Crystal	Space group	System	Functional	Density of states N(E) averaged over approximately E_F ± 0.4 eV [states/eV per atom]
tetragonal ordered IrIn0.2Al0.8	No. 123	Tl substituting for In (Tl_In), 1/4 substitution	DFT-r2SCAN	0.212
V10Ge7	P-31m	Al substituting for Ge (6-fold site), 14.3% Al	LDA (VWN)	0.807